First-principles data

Formula; Space group; Functional; Stiffness matrix element C44 [GPa]; Poisson's ratio (Voigt–Reuss–Hill average); Longitudinal sound velocity vl (polycrystalline) [km/s]; Isotropic aggregate VS [km/s]; θD from elastic constants [K]
Na2AlBO4; I-4; SevenNet-l3i5 (machine-learned potential); 78.89; 0.266; 7.786; 4.395; 661.6